Simulation summary

Compound	Space group	System	Theory	Remark	Formation energy [eV per atom]	experiment
rhombohedral Cu4 P10 Pb1	R3m	-	MACE-MPA-0 (machine-learned potential)	-	-0.10	-
tetragonal Cu1 Mg2 O4 Zn1	P4/mmm	-	DFT-PBEsol	-	-1.90	-
rhombohedral N5 Nb2 Ti2 Zr1	R3m	-	AM05	doubtful: it includes the strain energy of another functional's geometry	-1.73	-
hexagonal zinc sulphide	-	wurtzite input cell	DFT-PBEsol	-	-0.81	ZnS (F-43m): formation enthalpy = -1.0674 eV/atom (298 K, more stable of two crystalline forms)
tetragonal Al8 Cu4 Sc1	I4/mmm	-	rev-vdW-DF2	-	-0.27	-
orthorhombic Bi2 Y1	Cmce	-	LAK	-	-0.45	-
tetragonal Li2 O6 Pb1 W1	P4/m	-	revPBE	-	-1.55	-
orthorhombic ordered Sn0.5Si0.5O2	Cmmm	-	AM05	-	-1.97	-
SnGe3O8	Immm	-	SevenNet-l3i5 (machine-learned potential)	-	-1.58	-
monoclinic Ge1 Ni1 Si1 Ti1	Pm	-	DFT-r2SCAN	doubtful: it includes the strain energy of another functional's geometry	-0.36	-
tetragonal Ag5 Cr4 In1	P4/mmm	-	DFT-PBE	-	0.39	-
niobium gallium carbide MAX phase	-	-	DFT-PBE	-	-0.61	-
tetragonal Al2 O6 Si1 Zn1	I4/m	-	DFT (LDA)	-	-2.28	-
hexagonal SiO2 (silica)	P6322	-	DFT-PBEsol	-	-2.85	SiO2 (phase not stated): formation enthalpy = -911 kJ/mol
rhombohedral C1 Mo2 Si1	R-3m	-	DFT (LDA)	doubtful: it includes the strain energy of another functional's geometry	-0.14	-
Pb2NbSnO6	Pmm2	-	DFT-PBE	-	-1.72	-
1T-titanium diselenide	-	-	MACE-MPA-0 (machine-learned potential)	doubtful: it includes the strain energy of another functional's geometry	-1.09	-
tetragonal Ca2 Cl2 O2 Zn1	I4/mmm	-	DFT (LDA)	doubtful: it includes the strain energy of another functional's geometry	-2.53	-
orthorhombic Ag1 K2 S4 V1	Fddd	-	revPBE	-	-1.04	-
monoclinic Al1 As5 In4 P1 Ti1	Cm	-	PET-OMat-S (machine-learned potential)	-	-0.26	-
trigonal Ag1 P2 Y1 Zn1	P3m1	-	DFT-PBEsol	-	-0.72	-
S6 Sn2 Zr1	-	freestanding sheet	DFT-PBE	-	-0.71	-
Sc2Ge2S5	P-3m1	-	DFT (LDA)	-	-1.25	-
NaAuTe	P63/mmc	-	optB88-vdW	-	-0.51	-